Task: estimate the r2SCAN+SOC result for Fr3HBrF in C2/m (remark: doubtful: it includes the strain energy of another functional's geometry).
Answer: enthalpy of formation -1.61 eV/atom

Q: What does r²SCAN give for a neutral rhodium vacancy defect (site 2 of 4) in Ir3Rh5 in Pmm2 (32-site supercell, μ_Rh at the Rh-rich limit)?
A: The defect formation energy is 1.77 eV.